## tetragonal TaLaO4 in P-4m2
DFT-PBEsol results
CBM effective mass: 0.81 m_e

## Li2YScSe4 in P2/m
LMBJ results
remark: doubtful
CBM effective mass: 0.57 m_e

## cinnabar (HgS), at 1 GPa
HSE06+D3 results
CBM effective mass: 0.49 m_e
observed: HgS (sphalerite, F-43m) at ambient pressure: electron mass 0.045 m_e

## ilmenite-type ZnSiO3 in R-3, +1% biaxial strain in the (10-10) plane
DFT (r2SCAN) results
CBM effective mass: 0.36 m_e

## Bi2TlS4Cl in C2/m, at 1.5 GPa
DFT-PBEsol results
CBM effective mass: 0.27 m_e

## Ca4Zn2N2AsP in Pm
DFT (r2SCAN) results
CBM effective mass: 0.73 m_e

## monoclinic C14H8Se2 in P2_1/c
mBEEF results
CBM effective mass: 2.26 m_e

## hexagonal AgCuBi2O4 in P-6m2
DFT (LDA) results
CBM effective mass: 0.40 m_e